First-principles data

pristine molybdenum (110) substrate, surface Mo atom (bonded to 10 Mo, and to F of the adsorbate; 0.1 Å above the adsorbate-free surface's top heavy atom; one of 5 alike) beside reacted SiF4 (split into F3Si (on Mo) and F (on Mo)), θ = 0.89 nm⁻²; r²SCAN ΔSCF on r²SCAN+rVV10 geometries (remark: its lab check passed, but had no case like this; other products may be lower); binding energy of the Mo 3d5/2 photoemission line (zero at the Fermi level, calibrated using one measured line): 227.85 eV; ΔEB(Mo 3d5/2) relative to the substrate line: -0.05 eV; initial-state contribution to the substrate-referenced molybdenum 3d5/2 binding-energy shift: 0.09 eV; final-state relaxation term in BE(Mo 3d5/2) − BE(substrate Mo 3d5/2): -0.14 eV